At the r2SCAN+U level, orthorhombic Sr3CaMnTi3O12 [Pma2] shows a quadrupole coupling size (Mn) of 26.4 MHz and a highest NQR line (Mn) of 7.78 MHz. According to r2SCAN+rVV10, trigonal BaCd2P2 [P-3m1] has an electrons per atom (filled shells, Ba 5p) of 6.0, a band centre from the valence band top (filled shells, Ba 5p) of -13.15 eV, an electrons per atom (filled shells, Cd 4d) of 10, a band centre from the valence band top (filled shells, Cd 4d) of -8.62 eV, an electrons per atom (filled shells, P 3p) of 4.8 and a band centre from the valence band top (filled shells, P 3p) of -2.11 eV. According to r2SCAN + SOC, orthorhombic Th2Ta2O9 [C2221] has a valence spin splitting of 5 meV, a conduction spin splitting of 13 meV and a conduction spin splitting coefficient α of 0.11 eV Å. According to r2SCAN+rVV10, tetragonal LaTeCl [P4/nmm] has a mean Bader basin volume (La) of 21.6 Å³, a mean Bader basin volume (Te) of 39.9 Å³ and a mean Bader basin volume (Cl) of 23.6 Å³. At the r2SCAN+rVV10 level, monoclinic Tl3GeF7 [Cm] shows an electron mass within layers of 0.67 m_e, an electron density of states mass of 1.5 m_e, an effective density of conduction states at 300 K of 4.4e+19 per cm³, a distance to the next conduction band of 1.05 eV, a hole mass of 1.6 m_e and a hole mass within layers of 2.2 m_e. According to r²SCAN, tetragonal LaTaNbIr2 [I-4m2] has an elastic constant (C11) of 257 GPa, an elastic constant (C12) of 130 GPa, an elastic constant (C13) of 116 GPa, an elastic constant (C33) of 196 GPa, an elastic constant (C44) of 49.9 GPa and an elastic constant (C66) of 69.6 GPa. According to r2SCAN shifted to the HSE06 gap, monoclinic Na3Ti2VSe6 [C2/m] has a refractive index at 589 nm (along a) of 1.47, a refractive index at 589 nm (along b) of 1.75 and a refractive index at 589 nm (perpendicular to the ab plane) of 2.55. According to r²SCAN, tetragonal Ta5Ga2Ge [I4/mcm] (remark: metallic, and in good metals electrons carry most of the heat) has a bulk over shear modulus of 1.71, a longitudinal sound speed of 5.11 km/s, a transverse sound speed of 2.93 km/s, a mean sound speed of 3.25 km/s, a Debye temperature of 380 K and a minimum lattice thermal conductivity of 0.94 W/(m K). According to r²SCAN, tetragonal LaCo4B4 [P42/n] has an elastic constant (C16) of 15.7 GPa. According to r2SCAN+rVV10, orthorhombic ordered Cs0.5K0.5AuSe [Amm2] has an energy above hull of 19 meV/atom, a cohesive energy of 3.27 eV/atom, a density of 6.21 g/cm³ and a formation energy with spin-orbit coupling of -0.796 eV/atom. At the r2SCAN+rVV10 shifted to the HSE06 gap level, monoclinic Rb2OsBr4Cl2 [C2/m] shows a refractive index at 589 nm (along b) of 2.12, a refractive index at 589 nm (at 26° from a) of 2.12 and a refractive index at 589 nm (at 15° from c) of 2.33. According to r²SCAN, Y2FeIr2 [Immm] has a largest spin moment within a sphere of 3.06 μB. According to r2SCAN+rVV10, trigonal ordered CsDySe1.5S0.5 [P3m1] has a mean Bader basin volume (Cs) of 36.0 Å³, a mean Bader basin volume (Dy) of 16.5 Å³, a mean Bader basin volume (Se) of 36.2 Å³ and a mean Bader basin volume (S) of 32.9 Å³. According to r2SCAN+rVV10, orthorhombic K2TlBi [Pbcm] has a states at the Fermi level of 0.32 per eV per atom. At the r²SCAN level, rhombohedral LaThN2 [R-3m] shows a volume of 17.9 Å³/atom. According to r²SCAN, orthorhombic KCuPuS3 [Cmcm] has a bulk over shear modulus of 1.91, a longitudinal sound speed of 3.39 km/s, a transverse sound speed of 1.88 km/s, a mean sound speed of 2.10 km/s, a Debye temperature of 217 K and a minimum lattice thermal conductivity of 0.48 W/(m K). At the r²SCAN level, orthorhombic Zn2MnN3 [Cmc21] shows an energy above hull of 40 meV/atom, a cohesive energy of 3.60 eV/atom and a density of 5.64 g/cm³. At the r2SCAN+U+rVV10 level, V3O7 [Pmmn] shows a bulk over shear modulus of 1.63, a longitudinal sound speed of 6.06 km/s, a transverse sound speed of 3.52 km/s, a mean sound speed of 3.90 km/s, a Debye temperature of 507 K and a minimum lattice thermal conductivity of 1.4 W/(m K). According to r²SCAN, Ba4Mg3Ga [P4/mmm] has a volume of 39.6 Å³/atom. According to r2SCAN+rVV10, triclinic PdSCl2 [P-1] has a calculated least direct gap of 1.62 eV. According to r2SCAN+rVV10 shifted to the HSE06 gap, monoclinic Bi2CrSe4Cl [C2/m] has a refractive index at long wavelengths of 3.31, an electronic permittivity of 11.0, a refractive index at 589 nm of 4.26, a birefringence at long wavelengths of 0.288, a birefringence at 589 nm of 0.995 and an onset of direct absorption at 1 per μm of 1.91 eV. At the r2SCAN + SOC level, GaSF [Pmn21] shows a r2SCAN gap with the coupling of 4.00 eV. According to r²SCAN, EuAl3(BO3)4 [C2] has a gap slope with pressure of 18.0 meV/GPa, a calculated gap slope with log volume of -3.38 eV, a calculated least direct gap slope with log volume of -3.65 eV, a log moment slope with log volume of 0.20 and a hydrostatic bulk modulus of 188 GPa. According to r²SCAN, monoclinic LiSrEuPoO6 [Pc] has a magnetisation of 0.53 T. At the r²SCAN level, the 121Sb Mössbauer spectrum of tetragonal LaRh2SbP [P4/nmm] shows an isomer shift against InSb (Sb) of 1.94 mm/s, a quadrupole coupling (Sb) of 0.28 mm/s, a field gradient Vzz (Sb) of -0.63 ×10²¹ V/m² and a field gradient's asymmetry (Sb) of 0.00. At the r²SCAN level, tetragonal MgCu5Al2 [I41/amd] shows a permittivity at 633 nm (ε1) of 1.5 and a permittivity at 633 nm (ε2) of 11. At the r²SCAN level, tetragonal BaSr3Ca2 [P4/mmm] shows a mean Bader charge (Ba) of 0.41 e, a mean Bader charge (Sr) of 0.52 e and a mean Bader charge (Ca) of -0.98 e. At the r2SCAN+rVV10 level, orthorhombic Cs2LiLuAs2 [Ibam] shows a mean electron effective mass of 0.57 m_e. According to r²SCAN, orthorhombic W2RhPt [Pmm2] has a resistivity times mean free path along worst axis of 15.0 ×10⁻¹⁶ Ω m². According to r²SCAN, orthorhombic LaNi6Cu6 [Immm] has an electrons per atom (filled shells, La 5d) of 2.5, a band centre from the Fermi level (filled shells, La 5d) of -3.11 eV, an electrons per atom (filled shells, La 4f) of 0.2, a band centre from the Fermi level (filled shells, La 4f) of -2.09 eV, an electrons per atom (filled shells, Ni 3d) of 8.9 and a band centre from the Fermi level (filled shells, Ni 3d) of -1.68 eV. According to r2SCAN+rVV10, monoclinic CaLaO2I [P21/m] has a quadrupole coupling size (La) of 65.0 MHz, a highest NQR line (La) of 13.9 MHz, a field gradient Vzz (I) of 4.81 ×10²¹ V/m², a field gradient's asymmetry (I) of 0.98, a quadrupole coupling size (I) of 80.0 MHz and a highest NQR line (I) of 21.2 MHz. According to r2SCAN+rVV10, the 119Sn Mössbauer spectrum of triclinic C20H36Sn2 [P-1] has an isomer shift against CaSnO3 or SnO2 (Sn) of 1.33 mm/s, a quadrupole splitting (Sn) of -0.97 mm/s, a field gradient Vzz (Sn) of 11.4 ×10²¹ V/m² and a field gradient's asymmetry (Sn) of 0.40.